With B3LYP-D4/C-PCM with 12 explicit outer waters, we obtain for [NbO(HSO4)(SO4)(H2O)3]⁰(aq) (pentagonal bipyramidal, singlet, ligand bound by 3 sulfuryl O, protonated at sulfuryl O; ligand, in any protonation state: sulfate) a mean interatomic distance from Nb to the ligand's sulfuryl O of 2.191 Å, a ⟨r(Nb–O_oxo)⟩ of 1.720 Å, a mean Nb–O(water) bond distance of 2.133 Å, a number of hydrogen bonds accepted from the solute by outer-shell water molecules of 5 and a no. of H-bonds accepted from outer H₂O of 3.